Calculated properties

Task: estimate the r2SCAN result for La12Ni23Rh36Cu (space group P-6m2).
Answer: shear modulus 72 GPa and Young's modulus 191 GPa

Q: What does r²SCAN+rVV10 give for ordered K₀.₅Li₀.₅Te (space group Pnma)?
A: The shear modulus is 9 GPa and the Young's modulus is 23 GPa.

Q: What does r2SCAN give for tetragonal LaVO4 (space group I41/amd)?
A: The shear modulus is 35 GPa and the Young's modulus is 95 GPa.

Task: estimate the r²SCAN+rVV10 result for wurtzite aluminium arsenide (space group P6₃mc).
Answer: shear modulus 43 GPa and Young's modulus 109 GPa
Measurements on AlAs (F-43m) find a shear modulus of 42.4 GPa and a Young's modulus of 116 GPa.

Q: What does r²SCAN+rVV10 give for Ta₂Ba₂O₇ (space group Immm)?
A: The shear modulus is 76 GPa and the Young's modulus is 190 GPa.

Task: estimate the r2SCAN result for Y₄As₃ (space group R-3m).
Answer: shear modulus 35 GPa and Young's modulus 89 GPa

Task: estimate the r2SCAN result for AgCuZnSnSe4 (space group I-4).
Answer: shear modulus 21 GPa and Young's modulus 55 GPa

Task: estimate the r²SCAN+rVV10 result for C2HCl5 (space group P21/c).
Answer: shear modulus 6 GPa and Young's modulus 16 GPa

Q: What does r²SCAN+rVV10 give for CdAg₂SiTe₃S (space group Cm)?
A: The shear modulus is 14 GPa and the Young's modulus is 39 GPa.

Task: estimate the r2SCAN result for ordered Sc₀.₂₅In₀.₇₅N (space group Cm).
Answer: shear modulus 52 GPa and Young's modulus 140 GPa

Task: estimate the r2SCAN result for Tl3Cu2Br6 (space group I4/mmm).
Answer: shear modulus 9 GPa and Young's modulus 24 GPa

Task: estimate the r2SCAN result for Fe3Ni12Rh (space group P4/mmm).
Answer: shear modulus 100 GPa and Young's modulus 260 GPa

Task: estimate the r2SCAN result for Al₂CaSi₂ (space group P-3m1).
Answer: shear modulus 47 GPa and Young's modulus 114 GPa

Task: estimate the r2SCAN result for TiY₄N₅ (space group I4/mmm).
Answer: shear modulus 133 GPa and Young's modulus 319 GPa

Q: What does r²SCAN+rVV10 give for ordered Sr₀.₅Ca₀.₅CO₃ (space group Pmc2₁)?
A: The shear modulus is 30 GPa and the Young's modulus is 80 GPa.

Task: estimate the r2SCAN result for titanium(III) oxyfluoride (space group P2₁/c).
Answer: shear modulus 58 GPa and Young's modulus 154 GPa